Calculated properties

[DFT-r2SCAN] rhombohedral YOF [R-3m], palladium dopant on an yttrium site (remark: this charge state isn't settled): Q_Bader(Pd), q = +3 = 1.60 e